Computed values

We ran rev-vdW-DF2 on the band of the Ga-O stretch of O bonded to Ga and Hf (mixed with the bend of OH bonded to Hf; the lower in wavenumber of 2 such; 2 modes per cell) at the reacting site after the step Hf-O-H* + GaMe3 → Hf-O-GaMe2* + CH4 (earlier: HfCl4 binds at O-H and loses Cl as HCl, then H2O replaces the grafted group's Cl with OH, releasing HCl (three times)) on OH-terminated α-cristobalite SiO$_{2}$(101) with 4.9 single Si-OH groups per nm² (1.6 nm² cell) (remark: such values missed their lab check in r2SCAN+rVV10; the product may have lower forms; less sure, as it couples to atoms that were held) and found that its intensity-weighted ⟨ν̃_harm⟩ is 487 cm^-1.